First-principles data

r2SCAN-D4/SMD//B3LYP-D4 with no outer waters gives the aqueous conversion of [Hf(C2H3O2)(OH)5]²⁻ (distorted pentagonal bipyramidal, singlet, ligand bound by 2 carboxyl O) to [Hf(C2H3O2)(OH)5(H2O)]²⁻ (pentagonal bipyramidal, singlet, ligand bound by 1 carboxyl O) (balanced by liquid water; ligand, in any protonation state: acetate) (remark: not checked against measurements) a standard Gibbs energy change at 25 °C of 20.8 kJ/mol. r2SCAN on r2SCAN+rVV10 geometries predicts that an Al atom (in AlCl2; bonded to 2 Cl, and to Si of the surface) of reacted AlMeCl2 (split into AlCl2 (on Si) and CH3 (on Si)) on pristine p(2×2)-reconstructed Si(100) with buckled dimers (coverage = 0.85/nm2) (remark: other products may be lower) has a Bader charge of Al (ground state) of 2.10 e, a Bader charge of Al (with the core hole, counting its charge) of 1.29 e and an adsorbate's gain of Bader electrons with the core hole (which overstates the charge transfer) of 1.37. HSE06 on r2SCAN+rVV10 geometries predicts that a (100)-oriented TiO2/GeO2 superlattice in the rutile structure (repeating sequence of 1 then 1 cation planes, unstressed cell) (remark: not checked against measurements) has an energy relative to 0.5 rutile TiO2 + 0.5 rutile GeO2 of 25.9 meV per formula unit. PBE0-D3(BJ) predicts that gaseous [Sn(NEtMe)2]2 has a shortest Sn-N distance (centre to ligand) of 2.068 Å, a longest Sn-N distance (centre to ligand) of 2.286 Å, an intrinsic atomic orbital charge on the central Sn of 0.64 e, a Bader charge on the central Sn of 1.16 e and a distance between the two central atoms of 3.449 Å. rev-vdW-DF2 gives the reaction Mo(CH2CHCH2)Cp(CO)2* → Mo(CH2CHCH2)Cp(CO)* + CO* on Mo(110) (remark: this method missed its lab check; it probably has a faster way to split) an activation barrier from the adsorbed reactant of 0.38 eV and an energy of the transition state relative to the gas-phase reactant of -4.79 eV. harmonic transition-state theory on rev-vdW-DF2 predicts that the reaction RuCl* → Ru* + Cl* on Ru/Si-terminated CsCl-type RuSi(110) (remark: this method missed its lab check on barriers) has a log10 of the forward rate constant in s⁻¹ (200 °C) of 3.4, a log10 of the forward rate constant in s⁻¹ (300 °C) of 5.0, a log10 of the forward rate constant in s⁻¹ (400 °C) of 6.1 and a log10 of the backward rate constant in s⁻¹ (300 °C, per site at unit coverages) of 12.0. LAK on r2SCAN+rVV10 geometries predicts that 2H-MoSe2:As (P63/mmc, [As] = 5.0×10²⁰ cm⁻³, 1.56% of Se sites) (layered crystal in bulk form, neutral dopant superlattice, r2SCAN+rVV10 cell parameters of the undoped host, SOC excluded) (remark: not checked against measurements) has a number of free holes per dopant of 1. HSE06 gives Be and Ti co-doped wurtzite GaN (4.17% and 4.17% of cation sites, respectively) (stress-free, Ga44Be2Ti2N48 SQS supercell, one configuration) (remark: the same calculation in r2SCAN+rVV10 missed its lab check) an optical permittivity perpendicular to c of 5.18 and an optical permittivity along c of 5.34. r2SCAN ΔSCF gives an O atom (neighbours Ga at 1.90 Å (which has 5 O), In at 2.12 Å (5 O), In at 2.13 Å (6 O); 2.76 Å from the defect) at an O vacancy holding one H (charge +1; as H on metal; the missing O was bonded to 1 In and 2 Ga; nearest metals Ga at 1.8 Å, In at 2.2 Å, Ga at 2.3 Å, Ga at 3.4 Å and Ga at 3.7 Å) in amorphous In-Ga-O with In:Ga = 1:5 (remark: not checked against measurements; a learned potential made the glass; without the cell's charged background, about 0.2 eV higher per unit of positive charge) a core-level O 1s binding-energy shift (relative to its element's mean in the defect-free film) of -0.51 eV. RPBE on rescaled rev-vdW-DF2 geometries gives the MnP-type RhSi(011) slab with one Sn-for-Si substitution 1.4 Å from its Si-terminated surface (cell edges b₀ < a₀ < c₀, Sn sits off the site in the optimized structure) (remark: the same calculation in rev-vdW-DF2 missed its lab check on pure metals) a substitution energy (Sn taken from solid α-Sn, Si returned to solid Si) of 1.33 eV and a segregation energy (from the like site 4.2 Å deep, negative if this site is favored) of -0.31 eV. B2GP-PLYP-D3(BJ)//ωB97X-D3(BJ) predicts that gaseous TiCp2Cl⁻ (triplet, anion of: chlorobis(cyclopentadienyl)titanium) (remark: the singlet is spin-contaminated, so the true gap may differ much) has an electronic energy of the singlet relative to the triplet of 0.19 eV. r²SCAN predicts that nitrogen substituting for oxygen in amorphous indium gallium zinc oxide (In:Ga:Zn = 3:1:1) (site: O, original bonds: In 2.12/2.24/2.34/2.37 Å, Fermi level: CBM, reference states: ½N2 and ½O2) (remark: a learned potential made the glass; not checked against measurements, and a related check on crystals missed; one site in one model; includes a lasting rearrangement of the glass) has a formation energy (charge +1) of 4.89 eV.